Calculations on an unsupported 6-cation-layer HfO₂ (100) slab cleaved from the antipolar Pbca phase (indexed with a = 10.0 Å, b = 5.2 Å, c = 5.0 Å, coverage of 1 HF per 26 Å² on each surface) with LDA on r2SCAN+rVV10 geometries (remark: not checked against measurements) yield a surface energy (mean of both faces, relative to the crystal and free HF at 0 K) of 0.6 J/m2, an energy relative to the bulk monoclinic (P21/c) phase and free HF at 0 K of 181.1 meV per cation, an energy of the crystal that it was cut from relative to the bulk monoclinic (P21/c) phase of 28.9 meV per cation and an energy change from the bare film (per HF taken up, negative if favorable) of -2.645 eV.